{"compound": "cubic perovskite ZnAgF3", "method": "HSE06, on r2SCAN's cells", "HSE06 gap pressure coefficient ∂Eg/∂p [meV per GPa]": -19.0}
{"compound": "IrAgRb2Cl6", "space_group": "Fm-3m", "method": "HSE06, on r2SCAN+rVV10's cells", "HSE06 gap pressure coefficient ∂Eg/∂p [meV per GPa]": 12.2}
{"compound": "NiCs2I4", "space_group": "P4/mmm", "method": "HSE06, on r2SCAN+rVV10's cells", "HSE06 gap pressure coefficient ∂Eg/∂p [meV per GPa]": -216.8}
{"compound": "PtCs2I6", "space_group": "Fm-3m", "method": "HSE06, on r2SCAN+rVV10's cells", "HSE06 gap pressure coefficient ∂Eg/∂p [meV per GPa]": -208.7}
{"compound": "Ca3LaSbTe3", "space_group": "Pmma", "method": "HSE06, on r2SCAN's cells", "HSE06 gap pressure coefficient ∂Eg/∂p [meV per GPa]": -68.3, "HSE06 band gap volume deformation potential [eV]": 2.95}